crystal & space group & functional & calculated minimum direct band gap [eV] \\
\hline
half-Heusler TaIrGe & - & hybrid DFT (HSE06) & 2.476 \\
CsMg$_{2}$Cd$_{2}$P$_{3}$ & P4mm, tetragonal & M05-2X & 4.009 \\